First-principles data

[r2SCAN+rVV10] SiF4 adsorbed on Ge(100)-(2×1), with one Cl on each dimer atom, coverage 0.78 per nm², intact: slab deformation energy = 0.09 eV, distortion energy of the adsorbate, E_dist,ads = 0.00 eV, interaction energy between the distorted adsorbate and distorted surface = -0.32 eV, non-local van der Waals contribution to the adsorption energy = -0.21 eV, zero-point vibrational energy difference upon adsorption = 0.02 eV, top harmonic vibrational wavenumber of the adsorbate = 1024 cm-1
[HSE06 on r2SCAN geometries] amorphous In-Ga-Zn oxide (In:Ga:Zn = 5:1:6), Zn atom (bonded to 4 O at 1.96 to 2.10 Å), defect-free, quenched sample 4 (remark: such values missed their lab check; a learned potential made the glass): ⁶⁷Zn NQCC (C_Q) = 17.2 MHz
[r2SCAN+rVV10//rev-vdW-DF2] MoBr4 adsorbed on Si-terminated hexagonal MoSi2(10-11) (remark: the same calculation in rev-vdW-DF2 missed its lab check; the surface itself rearranges): adsorption energy ΔE_ads (exothermic negative) = -3.30 eV, formation energy relative to Mo(s), HBr(g) and H₂(g) = -4.53 eV
[ωB97M-V/SMD//B3LYP-D4 with 12 explicit outer waters plus a DLPNO-CCSD(T) correction found without them] aqueous equilibrium [VF6]⁻ + F⁻ ⇌ [VF7]²⁻ (remark: the same calculation in ωB97M-V/SMD missed its lab check; the method's mean absolute error on like measurements is 2.3 log units): log stability constant (log₁₀ K) at 25 °C = -11.8
[r2SCAN ΔSCF on r2SCAN+rVV10 geometries] hydroxylated α-Al₂O₃(0001) slab carrying 15.3 bridging OH groups per square nanometer of surface, F atom (bonded to Br; accepting 2 H bonds from O; one of 3 alike) of intact adsorbed BrF3, surface concentration Γ = 0.73 nm⁻² (remark: its lab check passed, but had no case like this; less sure, as electrons probably drifted into a level that the hole pulls down): F 1s XPS binding energy referred to the vacuum level of the surface before adsorption and calibrated to a single measured peak = 689.19 eV
[transition-state theory on rev-vdW-DF2//r2SCAN+rVV10] amorphous SiO₂ with 4.1×10¹⁴ OH/cm², reaction [CHO2]* + Mo(CO)6 → [CHO2]Mo(CO)5* + CO at a full inhibitor layer of HCOOH (bound by HCOOH + OH* → CHO2* + H2O; 4.1 per nm²), A = 1.45 nm², P = 10 Pa (remark: not checked against measurements; one patch of a glass that a learned potential made; the slab has a lower form; with estimated vibrations): Arrhenius activation energy for product desorption into the gas phase at 250 °C = 0.08 eV, base-10 logarithm of the product desorption rate constant in s⁻¹ at 250 °C = 12.7
[ωB97M-V/SMD//B3LYP-D4] H₃O⁺-assisted Si–C bond cleavage by HF in the low-k organosilicate cluster model SiF₃-CH₃ in aqueous solution, 3 additional explicit water molecules, 1 M preassociated etchant, associative pathway (remark: this method missed its lab check): Gibbs energy of activation at 25 °C taken as the largest increase from the reactants or any preceding minimum = 151.5 kJ mol⁻¹, log10 of the reaction rate per bond in 1/s from the Eyring equation at 25 °C with the preassociated etchant complex at 1 M = -13.7
[r2SCAN+rVV10] tetragonal P42/nmc Hf₀.₅Zr₀.₅O₂ with Ge substituting 25% of the cations, no applied stress, one SQS realization with cell contents Hf₁₂Zr₁₂Ge₈O₆₄ (remark: the tetragonal cell is distorted, and is tetragonal only on average): effective number of nearest neighbors of Ge = 4.7, mean bond distance of Ge to its bonded neighbours = 1.851 Å, effective number of nearest neighbors of Hf = 6.1, mean bond distance of Hf to its bonded neighbours = 2.104 Å, effective number of nearest neighbors of Zr = 6.2, mean bond distance of Zr to its bonded neighbours = 2.124 Å
[ωB97M-V/SMD//B3LYP-D4 with 12 explicit outer waters] [YCl₂(H₂O)₆]+ in water, triangular dodecahedron, spin multiplicity 1: intrinsic atomic orbital charge summed over the explicit outer waters = 0.40 e
[BEEF-vdW on rescaled rev-vdW-DF2 geometries] Ta_Ni in NiAl(110) (Al/Ni-terminated, site depth 2.1 Å) (remark: the same calculation in rev-vdW-DF2 missed its lab check on pure metals): substitution energy of Ta for Ni relative to solid Ta and ferromagnetic bulk Ni = 2.38 eV, segregation energy ΔE_seg referenced to a like site 4.2 Å beneath the surface (negative values favour this site) = -0.14 eV
[DFT-r2SCAN] W-decorated (10-11)[1-210] symmetric tilt grain boundary in hcp Ru, taking the place of ruthenium atoms, 2.53 solute atoms per square nanometre: smallest distance between an tungsten atom and any ruthenium atom = 2.63 Å, Bader charge of the W solute = 0.90 e, normal expansion relative to the clean grain boundary = 0.03 Å
[DFT-PBEsol] wurtzite AlN with Ga on 8.33% of the cation sites, stress-free, one quasi-random Al44Ga4N48 cell: unit-cell dimension a = 3.118 Å, c-axis lattice parameter = 5.004 Å
[r2SCAN + transition-state theory with a kT/h prefactor] •C≡C3 dangling-bond defect centered on a top-layer Si site near the SiO₂/4H-SiC{0001} interface (model 4), 0.9 Å into the 4H-SiC from interface 1, the Si face, (0001), of 4H-SiC against SiO2, total charge 0, reaction: C• + H2S → C-SH + H (remark: one path at one site in one model; the released atom ends up bonded, not free; not checked against measurements): log₁₀ of the forward reaction rate (s⁻¹) including zero-point energy at 125 °C = 2.3, log₁₀ of the forward reaction rate (s⁻¹) including zero-point energy at 400 °C = 6.9, log10 of the ZPE-corrected reverse rate constant in s⁻¹ at 125 °C = -13.9, log10 of the ZPE-corrected reverse rate constant in s⁻¹ at 400 °C = -2.7
[ωB97M-V/SMD//B3LYP-D4] aqueous cleavage of the Zn-O bond of Zn(OH)(H2O)2-OZn(OH)(H2O)2 (a cluster model of an oxide of In, Ga, Zn or Sn, such as IGZO or ITO) by HF with H3O⁺, 3 additional explicit water molecules, 1 M preassociated etchant, incoming ligand binds to the metal first (remark: this method missed its lab check; includes the metal's uptake of water; the metal may hold too few waters; forms with a further bridge, which can be much lower, were left out): free energy of the pre-reaction complex with respect to the isolated reactants at 25 °C = -99.7 kJ mol⁻¹, free energy of the Zn–F bond-forming transition state TS1 relative to the isolated reactants at 25 °C = -90.6 kJ mol⁻¹, free energy at 25 °C of the intermediate with the bond unbroken and a new non-aqua ligand on the metal centre, relative to the isolated reactants = -98.2 kJ mol⁻¹, Gibbs energy of the Zn–O cleavage transition state (TS2) at 25 °C measured from the reactants at infinite separation = -72.8 kJ mol⁻¹, free energy of the product complex with respect to the isolated reactants at 25 °C = -86.5 kJ mol⁻¹
[binary-encounter-Bethe (BEB) theory on Hartree-Fock orbitals with an ωB97M-V threshold] gaseous C6HF5, name: pentafluorobenzene (remark: not checked against measurements): total electron-impact ionization cross section Q_ion(10 eV) = 0.0235 Å², total electron-impact ionization cross section Q_ion(12 eV) = 0.398 Å², total electron-impact ionization cross section Q_ion(15 eV) = 1.03 Å², total electron-impact ionization cross section Q_ion(20 eV) = 2.35 Å², total electron-impact ionization cross section Q_ion(30 eV) = 6.14 Å², total electron-impact ionization cross section Q_ion(50 eV) = 10.7 Å²
[harmonic transition-state theory on r2SCAN+rVV10//rev-vdW-DF2] SiH₂I₂* → SiHI₂* + H* on Co/Si-terminated CoSi(100) (remark: the same calculation in rev-vdW-DF2 missed its lab check on barriers; an adsorbate has partly split; it probably has a faster way to split; an earlier saddle may be higher; the slab's lower magnetic state isn't used): log10 of the forward rate constant in s⁻¹ at 200 °C = 5.3, log10 of the forward rate constant in s⁻¹ at 300 °C = 6.7, log10 of the forward rate constant in s⁻¹ at 400 °C = 7.6
[HSE06 on r2SCAN geometries] amorphous mixed oxide of indium, gallium and zinc in the atomic proportions 2:1:1, Ga atom (bonded to 4 O at 1.80 to 1.95 Å), quenched structure 7, no defects (remark: such values missed their lab check; a learned potential made the glass): gallium-71 quadrupolar coupling C_Q = -25.0 MHz
[RPBE//r2SCAN+rVV10] Cu(100) at a terrace loading of 5.9 Cl/nm², etch step *CuCl + *Cl → CuCl2(g) (the Cu is an adatom, and takes Cl from the terrace), 1.01 nm² supercell (remark: not checked against measurements; the open-shell product is less sure): overall activation energy with desorption included, taken as the largest climb from any state to a later one = 1.76 eV
[DFT (LDA)] wurtzite Al₀.₇₅Sc₀.₂₅N with 25% Ga on the cation sublattice, σ = 0, monodomain, single SQS configuration, Al₂₄Sc₁₂Ga₁₂N₄₈ (remark: not checked against measurements): elastic constant C11 = 318 GPa, elastic constant C12 = 151 GPa, elastic constant C13 = 132 GPa, elastic constant C33 = 252 GPa, elastic constant C44 = 93 GPa
[r2SCAN+rVV10] amorphous HfO₂ with 6.7×10¹⁴ OH/cm², (cyclopentadienyl)tris(dimethylamido)hafnium adsorbed on a full inhibitor layer of 2,2,6,6-tetramethyl-3,5-heptanedione (enol) (bound by Hthd + OH* → C11H19O2* + H2O; 1.7 per nm²), surface cell area 1.19 nm² (remark: one patch of a glass that a learned potential made): shortest H···H distance between the molecule and an inhibitor = 2.19 Å, precursor Hf height above the top non-hydrogen atom of the undisturbed layer = 1.6 Å, net QTAIM (Bader) charge of the adsorbed species = 0.01 e
[B2GP-PLYP-D3(BJ)//ωB97X-D3(BJ)] gas-phase dissociative electron attachment e⁻ + GeMe3(SiCl3) → GeMe2(SiCl3)⁻ + CH3 (remark: not checked against measurements): 0 K thermochemical threshold energy = 0.97 eV
[r2SCAN+rVV10//rev-vdW-DF2] elementary step Rh(CH₂CHCH₂)(CO)₂* → Rh(CH₂CHCH₂)(CO)* + CO* on Si-terminated RhSi(011) in the MnP structure (b < a < c setting) (remark: this method puts whole depositions too far uphill): energy change of the surface reaction, each species adsorbed on its own = -0.16 eV
[r2SCAN+rVV10] tetragonal (P42/nmc) Hf₀.₅Zr₀.₅O₂ with uncompensated O vacancies on 3.12% of the O sites, on a (111) polar-phase template at -2% epitaxial strain, in its own energetically favored orientation, one Hf₁₆Zr₁₆O₆₂ quasirandom configuration (remark: the tetragonal cell is distorted, and is tetragonal only on average; the atoms moved further after the cell was relaxed, which leaves some stress): volumetric mass density = 8.337 g/cm^3, effective polar phonon frequency ω_eff = 218 cm-1
[one-shot HSE06 on r2SCAN+rVV10 orbitals and geometries] isolated slab with 6 metal-atom layers built from bulk antipolar Pbca ZrO₂ in the (100) orientation, orientation given for a 10.1 × 5.3 × 5.1 Å bulk cell, top and bottom each with 2 × (O exchanged for 2 F) per 27 Å² (remark: not checked against measurements): specific surface energy (mean of both faces, relative to the crystal and free HF and H2O at 0 K) = -1.03 J m-2, total energy referenced to the monoclinic (P21/c) bulk crystal and isolated HF and H₂O at T = 0 K = -231.7 meV per cation, bulk energy difference ΔE, parent phase minus monoclinic (P21/c) phase = 54.5 meV per cation, oxygen-to-fluorine substitution energy of the bare film per O replaced by 2 F (reactant HF, byproduct H₂O, negative if favorable) = -2.324 eV, ionization energy shift with respect to the bare film (referenced to the bulk band edge, average of both faces) = 0.32 eV